First-principles data

transition-state theory on optB88-vdW//r²SCAN+rVV10 (no better than guessing on published processes) gives the initial uptake of tetraisopropoxohafnium with no inhibitor on bare Cu(111) vs. a-Ta<sub>2</sub>O<sub>5</sub> (4.7 OH/nm²) (precursor at 10 Pa) (remark: r2SCAN+rVV10 missed its lab check on sticking probabilities; first steps on ideal surfaces, not a film's selectivity; one patch of a glass that a learned potential made; the slab has a lower form; this approach missed its lab check on selectivity; uptake on Cu(111) may be too high; uptake on Ta2O5 may be too high) a log10[uptake rate on Cu(111) / uptake rate on Ta<sub>2</sub>O<sub>5</sub>] at 150 °C of 0.0.